Computed values

Calculations on Co5Al7 (Amm2) (+1.5% shear strain between [100] and [010]) with MEAM (force field) yield a ΔE vs. the undeformed cell of 1.046 meV/atom and a shearing stress (τ) of 1.711 GPa. Calculations on Ru (Fm-3m) (+0.5% biaxial strain in the (111) plane) with GFN1-xTB (tight binding) yield a ΔE vs. the undeformed cell of 1.471 meV/atom and an average in-plane normal stress (+ tensile, − compressive) of 2.542 GPa. With PBEsol, we obtain for Cu2SrO2 (#141) (+1% biaxial strain parallel to (110)) a ΔE vs. the undeformed cell of 1.216 meV/atom. With PET-MAD-S 1.6 (machine-learned potential), we obtain for Hg2Zn2S3Te (R3m) (+1% biaxial strain in the (11-20) plane) a ΔE vs. the undeformed cell of 1.539 meV/atom and an average in-plane normal stress (+ tensile, − compressive) of 0.959 GPa. Calculations on ordered Cd0.2Hg0.8Se (#82) (-4.5% biaxial strain parallel to (001)) with PBEsol yield a ΔE vs. the undeformed cell of 15.53 meV/atom and an average in-plane normal stress (+ tensile, − compressive) of -1.932 GPa. Calculations on InAlPt (#129) (+2.25% strain applied along the [100] axis) with SevenNet-0 (machine-learned potential) yield a ΔE vs. the undeformed cell of 2.302 meV/atom and an applied uniaxial stress (σ > 0 for tension) of 1.649 GPa. With PBEsol, we obtain for Ga8P4As3Sb (P3m1) (+2% uniaxial strain along [11-20]) a ΔE vs. the undeformed cell of 2.983 meV/atom and an applied uniaxial stress (σ > 0 for tension) of 2.249 GPa. With GFN1-xTB (tight binding), we obtain for Pb2Se3 (#167) (+1% equibiaxial strain in (0001), other strain components zero) a ΔE vs. the undeformed cell of 2.688 meV/atom and an average in-plane normal stress (+ tensile, − compressive) of 1.294 GPa.